{"formula": "Co4AuSn5", "sg": "P4/mmm", "xc": "PBEsol+DMFT", "largest paramagnetic-state d-shell local moment at long times [μB]": 0.390, "largest unscreened (instantaneous) d-shell local moment [μB]": 1.403, "quasiparticle mass enhancement": 1.619}
{"formula": "PtTi", "sg": "P4/mmm", "xc": "PBEsol+DMFT", "largest paramagnetic-state d-shell local moment at long times [μB]": 0.257, "largest unscreened (instantaneous) d-shell local moment [μB]": 1.627, "quasiparticle mass enhancement": 1.267}
{"formula": "Ta2MoPd9", "sg": "P4/mmm", "case": "(001) in-plane biaxial strain of +1.2%", "xc": "PBEsol+DMFT", "largest paramagnetic-state d-shell local moment at long times [μB]": 3.171, "largest unscreened (instantaneous) d-shell local moment [μB]": 3.440}
{"formula": "Zr4RuAlC2", "sg": "P-6m2", "xc": "PBEsol+DMFT", "largest paramagnetic-state d-shell local moment at long times [μB]": 0.171, "largest unscreened (instantaneous) d-shell local moment [μB]": 1.499, "quasiparticle mass enhancement": 1.081}
{"formula": "Mg2Sc2MnS6", "sg": "C2/m", "xc": "PBEsol+DMFT", "largest paramagnetic-state d-shell local moment at long times [μB]": 4.749, "largest unscreened (instantaneous) d-shell local moment [μB]": 4.775}
{"formula": "Ni3O", "sg": "P6_322", "xc": "PBEsol+DMFT", "largest paramagnetic-state d-shell local moment at long times [μB]": 0.404, "largest unscreened (instantaneous) d-shell local moment [μB]": 1.081, "quasiparticle mass enhancement": 2.448}
{"formula": "YFe2Sn2", "sg": "I4/mmm", "case": "at the lattice parameters of YPd2Sn2", "xc": "PBEsol+DMFT", "largest paramagnetic-state d-shell local moment at long times [μB]": 2.104, "largest unscreened (instantaneous) d-shell local moment [μB]": 2.467}
{"formula": "CoI3", "sg": "C2/m", "case": "uniaxial [010] strain of -1.6%", "xc": "PBEsol+DMFT", "largest paramagnetic-state d-shell local moment at long times [μB]": 0.000, "largest unscreened (instantaneous) d-shell local moment [μB]": 1.291}
{"formula": "HfTiRu3", "sg": "P4mm", "xc": "PBEsol+DMFT", "largest paramagnetic-state d-shell local moment at long times [μB]": 0.185, "largest unscreened (instantaneous) d-shell local moment [μB]": 1.597, "quasiparticle mass enhancement": 1.185}
{"formula": "In3TiSn2O6", "sg": "C2/m", "case": "ordered C2/m structure with 67% unlike-atom pairs", "xc": "PBEsol+DMFT", "largest paramagnetic-state d-shell local moment at long times [μB]": 0.579, "largest unscreened (instantaneous) d-shell local moment [μB]": 1.437, "quasiparticle mass enhancement": 1.790}
{"formula": "MnCo2Al2Ga2", "sg": "F222", "xc": "PBEsol+DMFT", "largest paramagnetic-state d-shell local moment at long times [μB]": 1.590, "largest unscreened (instantaneous) d-shell local moment [μB]": 2.373, "quasiparticle mass enhancement": 2.814}
{"formula": "H-phase Ti2AlC", "xc": "PBEsol+DMFT", "largest paramagnetic-state d-shell local moment at long times [μB]": 0.068, "largest unscreened (instantaneous) d-shell local moment [μB]": 1.553, "quasiparticle mass enhancement": 1.100}
{"formula": "Fe7Pd", "sg": "Pmmm", "xc": "PBEsol+DMFT", "largest paramagnetic-state d-shell local moment at long times [μB]": 2.362, "largest unscreened (instantaneous) d-shell local moment [μB]": 2.642}
{"formula": "Ti3Au", "sg": "P4/mmm", "case": "at the lattice parameters of Zr3Au", "xc": "PBEsol+DMFT", "largest paramagnetic-state d-shell local moment at long times [μB]": 0.430, "largest unscreened (instantaneous) d-shell local moment [μB]": 1.750, "quasiparticle mass enhancement": 1.364}
{"formula": "MnCrP2", "sg": "P6_3/mmc", "xc": "PBEsol+DMFT", "largest paramagnetic-state d-shell local moment at long times [μB]": 1.030, "largest unscreened (instantaneous) d-shell local moment [μB]": 2.126, "quasiparticle mass enhancement": 2.194}
{"formula": "CuGeF4", "sg": "C2/c", "case": "pressurized to 6 GPa", "xc": "PBEsol+DMFT", "largest paramagnetic-state d-shell local moment at long times [μB]": 0.968, "largest unscreened (instantaneous) d-shell local moment [μB]": 0.987}
{"formula": "LaY2Co4Ga2", "sg": "C2/m", "case": "under uniaxial strain of +2.25% in the [001] direction, other dimensions fixed", "xc": "PBEsol+DMFT", "largest paramagnetic-state d-shell local moment at long times [μB]": 0.430, "largest unscreened (instantaneous) d-shell local moment [μB]": 1.509, "quasiparticle mass enhancement": 1.558}
{"formula": "CoPt2Pd2", "sg": "I4/mmm", "xc": "PBEsol+DMFT", "largest paramagnetic-state d-shell local moment at long times [μB]": 1.374, "largest unscreened (instantaneous) d-shell local moment [μB]": 1.841, "quasiparticle mass enhancement": 2.090}
{"formula": "Zr2CoNi", "sg": "Amm2", "xc": "PBEsol+DMFT", "largest paramagnetic-state d-shell local moment at long times [μB]": 0.117, "largest unscreened (instantaneous) d-shell local moment [μB]": 1.433, "quasiparticle mass enhancement": 1.117}
{"formula": "PdPt4", "sg": "C2/m", "xc": "PBEsol+DMFT", "largest paramagnetic-state d-shell local moment at long times [μB]": 0.077, "largest unscreened (instantaneous) d-shell local moment [μB]": 0.769, "quasiparticle mass enhancement": 1.021}
{"formula": "MnPd8", "sg": "I4/mmm", "xc": "PBEsol+DMFT", "largest paramagnetic-state d-shell local moment at long times [μB]": 4.178, "largest unscreened (instantaneous) d-shell local moment [μB]": 4.248}
{"formula": "CrSeSO8", "sg": "Cm", "xc": "PBEsol+DMFT", "largest paramagnetic-state d-shell local moment at long times [μB]": 2.030, "largest unscreened (instantaneous) d-shell local moment [μB]": 2.369}
{"formula": "Cu2AuGaSe4", "sg": "I-42m", "case": "(100) in-plane biaxial strain of -2%", "xc": "PBEsol+DMFT", "largest paramagnetic-state d-shell local moment at long times [μB]": 0.014, "largest unscreened (instantaneous) d-shell local moment [μB]": 0.375, "quasiparticle mass enhancement": 1.004}
{"formula": "Ti5WRu4", "sg": "P4/mmm", "case": "pressurized to 2 GPa", "xc": "PBEsol+DMFT", "largest paramagnetic-state d-shell local moment at long times [μB]": 0.054, "largest unscreened (instantaneous) d-shell local moment [μB]": 1.578, "quasiparticle mass enhancement": 1.087}
{"formula": "Fe2Pt2Ni3", "sg": "Cmmm", "xc": "PBEsol+DMFT", "largest paramagnetic-state d-shell local moment at long times [μB]": 2.382, "largest unscreened (instantaneous) d-shell local moment [μB]": 2.685}
{"formula": "Co2Au3In2Bi", "sg": "Pmm2", "case": "pressurized to 4 GPa", "xc": "PBEsol+DMFT", "largest paramagnetic-state d-shell local moment at long times [μB]": 1.020, "largest unscreened (instantaneous) d-shell local moment [μB]": 1.616, "quasiparticle mass enhancement": 2.791}
{"formula": "ZrV2C", "sg": "Cmcm", "case": "(010) in-plane biaxial strain of -2.4%", "xc": "PBEsol+DMFT", "largest paramagnetic-state d-shell local moment at long times [μB]": 0.182, "largest unscreened (instantaneous) d-shell local moment [μB]": 1.818, "quasiparticle mass enhancement": 1.207}
{"formula": "MnZn3Te2Se2", "sg": "Cmm2", "case": "at the lattice parameters of MnNi3Te2Se2", "xc": "PBEsol+DMFT", "largest paramagnetic-state d-shell local moment at long times [μB]": 4.602, "largest unscreened (instantaneous) d-shell local moment [μB]": 4.647}
{"formula": "AuCuFe2O4", "sg": "P-6m2", "xc": "PBEsol+DMFT", "largest paramagnetic-state d-shell local moment at long times [μB]": 4.742, "largest unscreened (instantaneous) d-shell local moment [μB]": 4.766}
{"formula": "Ta2Mn3Al", "sg": "Cmmm", "xc": "PBEsol+DMFT", "largest paramagnetic-state d-shell local moment at long times [μB]": 0.638, "largest unscreened (instantaneous) d-shell local moment [μB]": 1.939, "quasiparticle mass enhancement": 1.610}
{"formula": "TaNbIr6", "sg": "P-6m2", "xc": "PBEsol+DMFT", "largest paramagnetic-state d-shell local moment at long times [μB]": 0.000, "largest unscreened (instantaneous) d-shell local moment [μB]": 1.701, "quasiparticle mass enhancement": 1.004}
{"formula": "Hf5Co4Ge", "sg": "P4/mmm", "xc": "PBEsol+DMFT", "largest paramagnetic-state d-shell local moment at long times [μB]": 0.420, "largest unscreened (instantaneous) d-shell local moment [μB]": 1.464, "quasiparticle mass enhancement": 1.524}